Simulation summary

We ran r2SCAN+D3(BJ) on neutral Tl on the Ba site in Ba₂TlNbO₆ (R3̄, No. 148) (simulation box of 30 atoms) and found that its total magnetic moment per cell is 0.995 Bohr magnetons and its maximum site-projected spin moment is 0.228 Bohr magnetons.